We ran HSEsol on the BeTlCl3 (001) surface [C2/m] (10.5 Å slab) and found that its calculated smallest direct gap is 5.323 eV. When the (010) surface of SrAu2SiSe4 [I222] (7.7 Å film) is calculated with DFT-PBEsol, the ionization potential is 5.3 eV. When NbMo5CN5 [Pm] is calculated with DFT-r2SCAN, the mean distance from Mo to its 6 nearest neighbours is 2.185 Å. We ran HSE12s on Zn substituting for Ni in Ni4Si [I4/m] (4.17% Zn doping) and found that its density of states within about 0.4 eV of the Fermi level is 0.544 states/eV per atom. We ran r2SCAN+SOC on Sr2Ir3AgSn4 [P-4m2] and found that its density of states within about 0.4 eV of the Fermi level is 0.585 states/eV per atom. When Cd4ZnSe2Te3 [C2] is calculated with DFT-r2SCAN, the lattice constant a is 6.299 Å, the lattice constant b is 31.48 Å and the lattice constant c is 4.454 Å. We ran r2SCAN+rVV10 on NbMo4 [I4/m] and found that its calculated band gap is 0.0 eV. We ran DFT-r2SCAN on Hf5VAg4 [Cmmm] (remark: doubtful: the cell and its end members may not have kept one structure) and found that its energy of mixing from V3Ag2 and Hf3Ag2 in the I4/mmm structure is -15.75 meV/atom. When a neutral Ni vacancy defect in SrVNiAs2 [I-4m2] (simulation box of 25 atoms) is calculated with DFT-PBEsol, the density of states within about 0.4 eV of the Fermi level is 0.552 states/eV per atom, the spin polarisation near the Fermi level is 42.08 %, the net spin moment of the cell is 4.932 μB and the largest spin moment on one atom is 1.091 μB. When the Co5NiGa6 (010) surface [Cmmm] (6.0 Å slab) is calculated with DFT-PBEsol, the density of states within about 0.2 eV of the Fermi level is 0.794 states/eV per atom and the largest spin moment on one atom is 0.000 μB. We ran DFT (LDA) on TiVN2 [P4/mmm] and found that its density of states within about 0.4 eV of the Fermi level is 0.622 states/eV per atom and its energy of mixing from TiN and VN in the Fm-3m structure is 11.11 meV/atom. When Rh substituting for Ca in CaAl2O4 [P21/m] (site fraction 1/4) is calculated with r2SCAN+rVV10, the substitution energy is 7.6 eV. We ran DFT-r2SCAN on a neutral Pt vacancy defect (6-fold site) in Sr2CaPt8Pd [C2/m] (36-atom simulation cell, with respect to the elemental phases) and found that its defect formation energy is 0.7 eV. When a neutral S vacancy defect (site 4 of 4) in Zn2SSe [Pm] (32-atom simulation cell, with respect to the elemental phases) is calculated with r2SCAN+D4 (remark: doubtful: it includes the strain energy of another functional's geometry), the defect formation energy is 4.3 eV. We ran PBEsol+SOC on MnCo5 [P4/mmm] and found that its density of states within about 0.2 eV of the Fermi level is 1.433 states/eV per atom, its largest spin moment on one atom is 1.603 μB and its largest orbital moment on one atom, in size is 0.068 μB. When Sb substituting for Ti in Ti2C [I41/amd] (site fraction 1/16) is calculated with DFT-PBEsol, the substitution energy is 3.0 eV. We ran DFT-PBEsol on the LuCuO3 (100) surface [Pnma] (9.1 Å slab) and found that its ionization potential is 6.0 eV. We ran PBEsol+DMFT on the YFe2BSi (100) surface [I4mm] (7.4 Å slab) and found that its largest lasting moment of a d shell in the paramagnet is 2.037 μB and its largest instantaneous moment of a d shell is 2.431 μB. When Br substituting for I in Cr2Se2ClI [Pmm2] (site fraction 1/4) is calculated with HSEsol, the calculated widest gap near the Fermi level is 0.909 eV, the calculated gap between filled and empty levels is 0.909 eV, the net spin moment of the cell is 24 μB and the largest spin moment on one atom is 3.142 μB. We ran DFT (LDA) on the (101) surface of V8Cr [I4/mmm] (11.1 Å film) (remark: doubtful: it includes the strain energy of another functional's geometry) and found that its surface energy is 3.1 J/m². We ran DFT-HSE06 on P substituting for As in Sc4AsSe3 [I4/mmm] (site fraction 1/4) and found that its density of states within about 0.4 eV of the Fermi level is 0.354 states/eV per atom. When Sb substituting for Cd (next to 4 Te) in Cd4STe3 [Pmm2] (site fraction 1/16) is calculated with HISS, the calculated widest gap near the Fermi level is 0.701 eV and the largest spin moment on one atom is 0.375 μB. When a (001) film of FeCoNi (thickness: approx. 11 Å, indexing: ordered cell) is calculated with DFT-PBEsol, the density of states within about 0.2 eV of the Fermi level is 0.992 states/eV per atom, the spin polarisation near the Fermi level is -66.50 % and the largest spin moment on one atom is 2.935 μB. When the (101) surface of Ruddlesden-Popper Sr3Fe2O6 [I4/mmm] (7.5 Å film) is calculated with AM05 (remark: not the ground state), the net moment is 0.8 μB per atom. When the (001) surface of Na3HoCl6 [P21/c] (10.1 Å film) is calculated with DFT-HSE06, the calculated band gap is 5.6 eV. When the Ti2TaGe6 (001) surface [C222] (13.5 Å slab) is calculated with DFT-HSE06, the calculated band gap is 0.0 eV. When a sheet of Nb5Se2 [I4/mmm] (1 monolayer) is calculated with MS-B86bl, the work function is 3.9 eV. We ran WC on ScPtIn2 [C2/m] and found that its density of states within about 0.4 eV of the Fermi level is 0.545 states/eV per atom. When Sr2Rh3CuGa4 [P-4m2] is calculated with DFT-HSE06, the density of states within about 0.4 eV of the Fermi level is 0.409 states/eV per atom. When CaPtAs [P-6m2] is calculated with TPSS, the density of states within about 0.4 eV of the Fermi level is 0.432 states/eV per atom. When the (001) surface of Co4InS8 [F-43m] (14.4 Å film) is calculated with DFT-r2SCAN (remark: doubtful: it includes the strain energy of another functional's geometry), the surface energy is 0.3 J/m². When Sn substituting for Ga (next to 1 In and 3 Se) in InGaSe2 [P-6m2] (site fraction 1/12) is calculated with rVV10, the calculated gap between filled and empty levels is 0.000 eV.